Calculated properties

r2SCAN run on Hf5TiC2N4 (C2/m), +1.5% biaxial strain in the (001) plane finished: mean atomic volume = 11.8 Å3/atom
r2SCAN+rVV10 run on C10H6Cl2N2S2 (P-1) finished: me* = 0.93 m0
rVV10 run on C3H2F6O4S2 (P21), external pressure of 1 GPa (remark: doubtful) finished: me* = 3.36 m0
PBEsol run on Nb7Ti (I4/mmm) finished: mean atomic volume = 17.4 Å3/atom